* YGaN2 (R3m), on the lattice of ScGaN2: DFT-r2SCAN average nearest-neighbor distance 1.969 Å, average Y-site bond length (4 nearest neighbors) 2.125 Å
* rhombohedral KTaF6 (R-3): DSH calculated energy gap 13.98 eV
* trigonal CdZn4Te5 (P3m1): AM05 me* 0.08 m_0
* trigonal Ga3AlN3As (P3m1): RPA@r²SCAN formation enthalpy -0.39 eV per atom
* trigonal Ta2WMoC4 (P3m1): DFT-PBEsol formation enthalpy -0.18 eV per atom
* BaMg3La2 (P4/mmm), -3% uniaxial strain along [110]: DFT-r2SCAN (remark: without LO-TO splitting) highest-frequency Γ mode without LO–TO splitting 211 cm^-1
* Fr2NaScBr2Cl4 (I4/mmm): PET-MAD-S 1.6 (machine-learned potential) C44 11.05 GPa, Poisson's ratio (Hill) 0.240, polycrystalline longitudinal sound velocity 2.888 km s⁻¹, vt (polycrystal) 1.688 km s⁻¹, Debye temperature from elastic constants 176.8 K
* tetragonal ScYPt2 (P4/mmm): PET-MAD-S 1.6 (machine-learned potential) (remark: without LO-TO splitting) highest-frequency Γ mode without LO–TO splitting 242 cm^-1
* orthorhombic CuNb5 (Cmmm): DFT-HSE06 (remark: without LO-TO splitting) highest-frequency Γ mode without LO–TO splitting 225 cm^-1
* MgIrNi2C (P4/mmm): DFT (LDA) density of states within about 0.2 eV of the Fermi energy 0.573 states/eV per atom
* orthorhombic LiO2Cl (Cmcm): DFT-PBEsol (remark: doubtful) harmonic mean of the directional hole effective masses 5.136 m_0
* rhombohedral CsNa2P (R3m): DFT-HSE06 me* 0.16 m_0
* Zn5SeS3Te (Cm): DFT-PBEsol formation enthalpy -0.68 eV per atom
* triclinic Zn3CdSSe2Te (P1): DFT-r2SCAN a 5.831 Å, b 5.837 Å, c 7.085 Å, density 5.269 g/cm^3, average nearest-neighbor distance 2.444 Å, distance from zinc to the closest atom in its first coordination shell 2.353 Å
* hexagonal GaO (P63mc): DFT-r2SCAN density of states within about 0.2 eV of the Fermi energy 0.348 states/eV per atom, avg. Fermi velocity vF 5.496 10⁵ m/s, ΔE (vs. Immm phase) 634.5 meV/atom
* Ir3PtSn8 (Pm-3m): DFT-HSE06 (remark: without LO-TO splitting) highest-frequency Γ mode without LO–TO splitting 182 cm^-1
* Ti3AlB (Pm-3m): DFT-HSE06 lowest Γ-point phonon frequency excluding acoustic modes (imaginary reported as negative) 214.1 cm^-1
* orthorhombic Ag2SiTe3 (Imm2): PET-OMat-S (machine-learned potential) bulk modulus 39 GPa
* monoclinic Ca2TaN3 (C2/c): r²SCAN+SOC volume 15.3 A^3/atom
* monoclinic Tl2PdHgI6 (C2/m): DFT-PBEsol formation enthalpy -0.56 eV per atom
* Sr4Ti3O10 (I4/mmm), -0.8% biaxial strain in the (110) plane: DFT-r2SCAN a 3.899 Å, c 27.92 Å, density 5.118 g/cm^3, average nearest-neighbor distance 2.097 Å, distance from oxygen to the closest atom in its first coordination shell 1.937 Å, longest O bond length in the first coordination shell 1.975 Å [experimental value: unstrained Sr4Ti3O10 (Ruddlesden-Popper, I4/mmm): a = 3.9, c = 28.1 Å]
* hexagonal CaBi (P63/mmc), biaxially strained by +1.6% in the (0001) plane, cell otherwise fixed: DFT-r2SCAN density of states within about 0.2 eV of the Fermi energy 0.341 states/eV per atom, avg. Fermi velocity vF 7.575 10⁵ m/s, mean in-plane stress σ∥ (positive = tensile) 1.308 GPa
* tetragonal Al8Ga (I4/mmm): AM05 (remark: doubtful: it includes the strain energy of another functional's geometry) formation enthalpy 0.00 eV per atom
* SO3 (P21/c), +3% biaxial strain in the (010) plane: r²SCAN+rVV10 calculated energy gap 6.17 eV